{"compound": "alpha-quartz silicon(IV) oxide", "system": "(B_Si–V_O) defect complex, charge 0, spin 1/2, about C1 symmetry, nucleus: O with 1 B at 1.37 Å and 1 Si at 1.62 Å, 4.02 Å from the atom with the most spin", "method": "HSE06 hybrid DFT", "¹⁷O isotropic hyperfine coupling constant [MHz]": -3.81, "electron–nuclear dipolar coupling constant T for ¹⁷O (A∥ = A_iso + 2T) [MHz]": -0.65, "¹⁷O quadrupolar coupling constant CQ [MHz]": -5.88, "EFG asymmetry parameter η": 0.50, "atomic spin population (Voronoi partitioning) [electrons]": 0.009, "p-projected spin magnetization within the atom's PAW sphere [electrons]": 0.002}
{"compound": "hydroxylated monoclinic HfO2(-111) surface (2.3 terminal OH/nm², 2.3 bridging OH/nm²)", "system": "surface Hf atom (bonded to 6 O, and to N of the adsorbate; 1.6 Å below the adsorbate-free surface's top heavy atom) beside intact adsorbed pyridine, adsorbed at an areal density of 0.76/nm²", "method": "r²SCAN ΔSCF on r²SCAN+rVV10 geometries", "remark": "its lab check passed, but had no case like this; its calibration, in a metal, may not carry over; less sure for a transition metal in a compound", "Hf 4f7/2 BE (vs. E_vac of the adsorbate-free surface, one-point calibration to experiment) [eV]": 21.53}
{"compound": "(0001) surface of rhenium carrying 1.0 F per nm² on the terrace", "system": "etch step *ReF2 + *F → ReF3(g) (the Re is an adatom, and takes F from the terrace), surface unit cell of 1.05 nm²", "method": "r²SCAN+rVV10", "remark": "not checked against measurements; the open-shell product is less sure", "maximum energy climb along the path through desorption, from any state to a later one [eV]": 5.17}
{"compound": "aqueous Ge(OH)2F-SiH3 + F⁻ reaction (Ge–Si cleavage, SiGe cluster model)", "system": "3 additional explicit water molecules, 1 M etchant, associative mechanism", "method": "ωB97M-V/SMD//B3LYP-D4", "remark": "this method missed its lab check; the change with temperature is unreliable; B3LYP-D4 and ωB97M-V disagree, so the saddle may be misplaced; ωB97M-V's barriers for Ge and SiGe are far above those from measured etch rates", "Δ‡G at 80 °C (greatest increase from the reactants or any preceding local minimum) [kJ/mol]": 167.1, "base-10 logarithm of the per-bond Eyring rate in s⁻¹ at 80 °C and an etchant concentration of 1 mol L⁻¹": -11.8}